Fe3CuO6 in R3 | r2SCAN+U | maximum local moment m_max 3.90 Bohr magnetons | magnetisation μ0M 0.35 T | min(E_non-FM) − EFM -129 meV per magnetic atom
Hf2CrMn2N5 in Cmc2_1 | r2SCAN+rVV10 | maximum local moment m_max 3.60 Bohr magnetons | magnetisation μ0M 0.00 T